Task: estimate the rev-vdW-DF2 result for atomic N on CN-precovered Ru(0001) (3.9 CN/nm²) (surface cell area 1.02 nm²).
Answer: shortest bond from adsorbate N to surface Ru 1.88 Å